Q: What does vdW-DF2 give for hexafluorobutadiene adsorbed on Ru(0001), with a quarter layer of O in hcp hollows (2×2) (coverage 0.99 per nm², intact) (remark: not checked against measurements; at best metastable, as a reacted form is lower in r2SCAN+rVV10; a bond of the surface opens)?
A: The adsorption energy (negative if bound) is -0.74 eV.

Q: What does ωB97M-V//r2SCAN+rVV10 give for aniline adsorbed on bare α-Al2O3(0001) (coverage 0.73 per nm², intact)?
A: The adsorption energy (negative if bound) is -2.32 eV.